Simulation summary

* (101) face of alpha-cristobalite (SiO2) bearing 4.9 silicon-bonded CH3 groups per square nanometer, O atom (in C5H8O2; bonded to C, and to Si of the surface; accepting an H bond from O) of reacted acetylacetone (enol) (turned into C6H11O2 (with CH3 from the slab, on Si)), coverage 0.61 per nm²: r2SCAN+rVV10 (remark: other products may be lower) O–C bond length 1.48 angstrom, O–Si bond length to the surface 1.64 angstrom, H···A hydrogen-bond length (accepted from O) 1.94 angstrom, height above the topmost non-hydrogen atom of the adsorbate-free surface -0.5 angstrom